Computed values

LAK run on tetragonal thallium indium selenide (I4/mcm) finished: density ρ = 6.34 g/cm^3 [experimental value: density = 7.18 g/cm³ (tetragonal, single crystal, 293 K)]
DFT (r2SCAN) run on Be₂Ti₃O₈ (Cmce) finished: heat of formation = -3.09 eV per atom
r2SCAN+rVV10 run on CdAl₂SiSb₄ (I4̄2m) finished: heat of formation = -0.10 eV per atom
r2SCAN+rVV10 run on BaWS₄ (101) (I4₁/acd) finished: specific surface energy = 0.26 J m-2
TASK run on Ba7AgGa5Se15 (P31c) finished: theoretical energy difference ΔE_g between the smallest direct and fundamental band gaps in TASK = 0.00 eV
revTPSS run on Yb₃InO (Pm3̄m) finished: heat of formation = -1.49 eV per atom
DFT (r2SCAN) run on K₂NaSrCaY₃Mn₄O₁₆ (P1̄) finished: K_0 = 118 GPa
r2SCAN+rVV10 run on Tl₂CaTe₂ (R3̄m) finished: heat of formation = -0.94 eV per atom
DFT (r2SCAN) run on PaGa₃ (101̄0) (P6₃/mmc) finished: specific surface energy = 1.31 J m-2
DFT (r2SCAN) run on BaThP₂ (101̄7) (R3̄m) finished: specific surface energy = 0.76 J m-2
hybrid DFT (HSE06) run on Tl₂ThBr₆ (P2₁/c) finished: theoretical energy band gap = 4.52 eV
r2SCAN+rVV10 run on Li₃AuO (Pm3̄m) finished: volume per atom = 11.9 Å3/atom